Calculated properties

Q: What does RPBE//rev-vdW-DF2 give for *CH<sub>2</sub> + *O → *CH + *OH on Mo(111)?
A: The E<sub>a</sub> relative to separately adsorbed reactants is 0.70 eV.

Q: What does optB88-vdW//rev-vdW-DF2 give for *CH<sub>3</sub>C(O)O + *O → *CH<sub>2</sub>C(O)O + *OH on Ru(10-15) (remark: the same calculation in rev-vdW-DF2 missed its lab check; the barrier may be too low, as DFT didn't follow the whole path)?
A: The E<sub>a</sub> relative to separately adsorbed reactants is 1.85 eV.

Task: estimate the RPBE//rev-vdW-DF2 result for *Ir(C<sub>2</sub>H<sub>5</sub>)F<sub>5</sub> + *H → *IrF<sub>5</sub> + *C<sub>2</sub>H<sub>6</sub> on Ir(111) (remark: the saddle is only one stage's, and another may be higher; DFT didn't follow the whole path; further bonds break past the saddle).
Answer: E<sub>a</sub> relative to separately adsorbed reactants 1.31 eV

Task: estimate the RPBE//rev-vdW-DF2 result for the reaction TaF<sub>5</sub>* + AlI<sub>2</sub>* → TaF<sub>4</sub>* + AlFI<sub>2</sub>* on the Al-terminated Al<sub>3</sub>Ta(110) surface.
Answer: E<sub>a</sub> relative to separately adsorbed reactants 0.15 eV

Q: What does optB88-vdW//rev-vdW-DF2 give for the reaction (EtCp)* + O* → cyclo[C(CHCH3)CHCHCHCH]* + OH* on Rh(211) (remark: the same calculation in rev-vdW-DF2 missed its lab check)?
A: The E<sub>a</sub> relative to separately adsorbed reactants is 1.12 eV.